r²SCAN gives substitutional tin on the antimony site in monoclinic Na$_{2}$ScSbSe$_{4}$ (P2/m, #10) (1/4 substitution) a lattice parameter a of 7.037 Å, a b-axis lattice constant of 4.010 Å, a cell length c of 7.281 Å, an average nearest-neighbor distance at the 6-coordinate dopant site of 2.842 Å and a ΔV$_{atom}$/V$_{atom}$ of -0.349 %. r²SCAN predicts that MoFe3Co (P1) (remark: doubtful) has an isotropic aggregate V$_{P}$ of 6.116 km/s, a polycrystalline transverse sound velocity of 3.293 km/s and a Debye temperature from elastic constants of 473.6 K.